r2SCAN+rVV10 gives HfCp(NMe2)3 adsorbed on bare monoclinic HfO2(-111) (coverage 0.76 per nm², intact) a largest adsorption-induced change in C-N bond length of 0.035 Å. r2SCAN+rVV10 predicts that SiH3(NiPr2) on bare NiSi(010), Miller indices referred to the Pnma cell with b as the short axis (coverage 0.89 per nm², intact) (remark: the thin slab distorts; the surface is metastable, as it has a lower form) has a largest adsorption-induced change in C-N bond length of 0.052 Å.